Simulation summary

Ru8Ge (I4/mmm) by AM05 → density of states within about 0.2 eV of the Fermi level 0.887 states/eV per atom
rhombohedral Ni<sub>4</sub>Ga<sub>3</sub>Ge (R3) by PBEsol → density of states within about 0.2 eV of the Fermi level 0.250 states/eV per atom